binary-encounter-Bethe (BEB) theory on Hartree-Fock orbitals with an ωB97M-V threshold run on gaseous CH2C≡CH, name: propargyl radical finished: peak electron-impact TICS = 6.65 Å²
binary-encounter-Bethe (BEB) theory on Hartree-Fock orbitals with an ωB97M-V threshold run on gaseous Ga(allyl), name: (allyl)gallium (remark: not checked against measurements) finished: peak electron-impact TICS = 11.1 Å², peak position of the electron-impact ionization cross section = 68 eV
binary-encounter-Bethe (BEB) theory on Hartree-Fock orbitals with an ωB97M-V threshold run on gaseous LaF, name: lanthanum monofluoride (remark: not checked against measurements; its ionization threshold is unsure; Hartree-Fock's electronic state may differ from DFT's; spin-contaminated) finished: peak electron-impact TICS = 8.47 Å², peak position of the electron-impact ionization cross section = 46 eV
binary-encounter-Bethe (BEB) theory on Hartree-Fock orbitals with an ωB97M-V threshold run on gaseous Sb(OH), name: hydroxoantimony (remark: not checked against measurements) finished: peak electron-impact TICS = 6.39 Å², peak position of the electron-impact ionization cross section = 62 eV